DFT results

GGA-PBE gives an orthorhombic VCrP2(010) slab [No. 44] (4.7 Å thick layer) (remark: doubtful) a density of states within about 0.2 eV of the Fermi energy of 1.357 states/eV per atom.

rVV10 predicts that tetragonal CoMo [No. 123] (remark: doubtful) has a density of states within about 0.2 eV of the Fermi energy of 0.625 states/eV per atom.

r²SCAN predicts that the (110) surface of NbNiSi [F-43m] (9.9 Å film) has a density of states within about 0.2 eV of the Fermi energy of 0.364 states/eV per atom.

r²SCAN predicts that orthorhombic ZrHf3CN [No. 38] has a density of states within about 0.2 eV of the Fermi energy of 0.433 states/eV per atom.

r²SCAN+rVV10 predicts that the (010) surface of TiNbCN [C2/m] (7.7 Å film) has a density of states within about 0.2 eV of the Fermi energy of 0.414 states/eV per atom.

LDA gives tetragonal TaTiC2 [No. 123] a density of states within about 0.2 eV of the Fermi energy of 0.305 states/eV per atom and a Fermi velocity averaged over the Fermi surface of 6.676 10⁵ m/s.

WC predicts that tetragonal CoFe4 [No. 139] has a density of states within about 0.2 eV of the Fermi energy of 0.782 states/eV per atom, a spin polarisation near the Fermi level of 24.22 % and a largest local spin magnetic moment μ_spin of 2.574 μ_B.

optB86b-vdW gives an orthorhombic Fe2MoB4(001) slab [No. 71] (12.5 Å thick layer) a density of states within about 0.2 eV of the Fermi energy of 0.523 states/eV per atom, a spin polarisation near the Fermi level of -46.61 % and a largest local spin magnetic moment μ_spin of 1.599 μ_B.

GGA-PBE gives the (10-11) facet of rhombohedral GST124 (GeSb2Te4) [No. 166] (3.7 Å thick layer) a density of states within about 0.2 eV of the Fermi energy of 0.494 states/eV per atom.

GGA-PBEsol gives a (10-10) surface slab of CuSn (~11 Å thick, outermost Sn replaced by Pt) a density of states within about 0.2 eV of the Fermi energy of 0.356 states/eV per atom.

GGA-PBEsol gives hexagonal AuLi2P [No. 194] a density of states within about 0.2 eV of the Fermi energy of 0.076 states/eV per atom.

PBE+D3(BJ) gives a sheet of Hf2TaS5Se [Cm] (1 layer) a density of states within about 0.2 eV of the Fermi energy of 0.297 states/eV per atom.